Calculated properties

orthorhombic TiSiGe (space group F222) | r2SCAN meta-GGA | computed electronic band gap 0.0 eV
trigonal ordered Cd0.5Hg0.5S (11-20) (space group P3m1), 8.3 Å film | HSE06@PBE | computed electronic band gap 2.2 eV
monoclinic ordered Ge0.75Si0.25O2 (space group C2/m) | PBEsol+D3 | computed electronic band gap 1.8 eV
CuPt-ordered Ga0.5Al0.5As | DFT (PBE) | computed electronic band gap 0.8 eV